Simulation summary

According to r²SCAN, potassium superoxide (No. 15) has an average Bader volume of K of 20.9 Å^3 and an average Bader volume of O of 17.7 Å^3.
At the r²SCAN+rVV10 level, BaTeSe₂ (No. 10) shows an average Bader volume of Ba of 26.6 Å^3, an average Bader volume of Te of 31.0 Å^3 and an average Bader volume of Se of 31.7 Å^3.
At the r²SCAN level, CrRh2Ir (Ama2) shows an average Bader volume of Cr of 9.2 Å^3, an average Bader volume of Rh of 14.4 Å^3 and an average Bader volume of Ir of 16.2 Å^3.
At the r²SCAN level, Ta₂W₃Mo₂ (No. 166) shows an average Bader volume of Ta of 14.6 Å^3, an average Bader volume of W of 17.6 Å^3 and an average Bader volume of Mo of 16.1 Å^3.
According to r²SCAN+rVV10, C₈H₁₂N₂O₆ (No. 4) has an average Bader volume of C of 7.6 Å^3, an average Bader volume of H of 4.4 Å^3, an average Bader volume of O of 16.5 Å^3 and an average Bader volume of N of 12.5 Å^3.
At the r²SCAN level, LaBC (No. 19) shows an average Bader volume of La of 21.4 Å^3, an average Bader volume of B of 7.9 Å^3 and an average Bader volume of C of 17.7 Å^3.
At the r²SCAN+U level, eveite Mn₂(AsO₄)(OH) shows an average Bader volume of Mn of 10.9 Å^3, an average Bader volume of H of 3.0 Å^3, an average Bader volume of As of 7.8 Å^3 and an average Bader volume of O of 15.8 Å^3.
According to r²SCAN+rVV10, C18H28FeN14O2Se2 (P-1) has an average Bader volume of Fe of 7.9 Å^3, an average Bader volume of C of 8.8 Å^3, an average Bader volume of O of 21.5 Å^3, an average Bader volume of N of 12.5 Å^3, an average Bader volume of H of 5.7 Å^3 and an average Bader volume of Se of 36.7 Å^3.
At the r²SCAN level, Sc₂TiCu (No. 123) shows an average Bader volume of Sc of 13.3 Å^3, an average Bader volume of Ti of 26.4 Å^3 and an average Bader volume of Cu of 23.6 Å^3.
At the r²SCAN+rVV10 level, KSnAsS₅ (No. 55) shows an average Bader volume of K of 22.8 Å^3, an average Bader volume of Sn of 15.2 Å^3, an average Bader volume of As of 20.3 Å^3 and an average Bader volume of S of 29.8 Å^3.
According to r²SCAN+rVV10, C₂H₂N₁₀Rb₂ (No. 14) has an average Bader volume of Rb of 26.4 Å^3, an average Bader volume of C of 5.2 Å^3, an average Bader volume of N of 13.2 Å^3 and an average Bader volume of H of 3.4 Å^3.
According to r²SCAN+rVV10, Y₂Br₂Cl (No. 12) has an average Bader volume of Y of 22.5 Å^3, an average Bader volume of Br of 33.2 Å^3 and an average Bader volume of Cl of 26.6 Å^3.